Calculated properties

transition-state theory on HSE06-D3(BJ)//r2SCAN+rVV10 run on OH/NH-covered β-Si₃N₄(0001), with 6.0 OH nm⁻² and 6.0 NH nm⁻², reaction N-H* + Hf(NMe2)4 → N-Hf(NMe2)3* + HNMe2 (Hf(NMe2)4 = tetrakis(dimethylamido)hafnium), 10 Pa gas pressure, 1.50 nm² cell (remark: r2SCAN+rVV10 missed its lab check on sticking probabilities; an upper limit; from a constrained structure, not a true saddle; the slab has a lower form; with estimated vibrations) finished: log10 of the first-order rate constant for reaction of the adsorbed species, in s⁻¹, at 250 °C = 7.1